{"compound": "initially bare cubic TaN(100), then modified (N replaced by O: 2.6 per nm²)", "system": "recoil ejection of O from the surface, T = 0 K, cell area A = 0.77 nm², outward recoil ⊥ surface, outermost O bound to 1 surface Ta", "method": "r2SCAN meta-GGA", "O–Ta bond length to the surface before the recoil [angstrom]": 1.72, "q_Bader of the kicked O (before the kick) [e]": -0.93, "mean Bader charge on the bonded Ta neighbors before the kick [e]": 2.43}